DFT results

monoclinic Pt$_{4}$S$_{3}$Se$_{3}$Te$_{2}$ [Cm]; MS1; electronic density of states near the Fermi level (within about 0.4 eV) 0.281 states/eV per atom
orthorhombic NiAu$_{2}$ [Cmmm], Amm2 ordering; SCAN (remark: doubtful); electronic density of states near the Fermi level (within about 0.4 eV) 1.038 states/eV per atom
MnFe2Ni2Ir7 [Cmm2]; r²SCAN; electronic density of states near the Fermi level (within about 0.4 eV) 0.941 states/eV per atom; degree of spin polarisation around E$_{F}$ 2.58 %; largest on-site spin moment 3.286 Bohr magnetons
tetragonal FeAu$_{7}$ [I4/mmm]; HSE12s; electronic density of states near the Fermi level (within about 0.4 eV) 0.269 states/eV per atom; largest on-site spin moment 3.840 Bohr magnetons